Simulation summary

At the r2SCAN+rVV10 level, the band of the rock of CH3 bonded to N (the 2nd highest in wavenumber of 3 such; 3 modes per cell) at the reacting site before the step O-H* + O-Hf(C5H5)(NMe2)2* → (O)2Hf(C5H5)(NMe2)* + HNMe2 (earlier: HfCp(NMe2)3 binds at O-H and loses NMe2 as HNMe2) on a-SiO2 (4.1 OH/nm²) (1.5 nm² supercell) (remark: one small patch, and a learned potential made the glass) shows a contrib. of named motion to band of 64 %.
According to r2SCAN+rVV10, the band of the rock of SiH3 bonded to Si (2 modes per cell) at the reacting site after the step Si2H6(g) → SiH3* + SiH3* (at neighbouring atoms of two dimers in one row (bare Si and bare Ge)) on Si(001)-(2×1) surface terminated with hydrogen except at the reaction site (2.4 nm² supercell) (remark: the product may have lower forms) has a contrib. of named motion to band of 79 %.